Calculated properties

Compound  Space group  Functional  Remark  Energy of mixing from HgMg3Se4 and HgMg3Te4 in the P-43m structure [meV/atom]
HgMg3Te3Se  R3m  DFT-LDA  doubtful: it includes the strain energy of another functional's geometry  9.416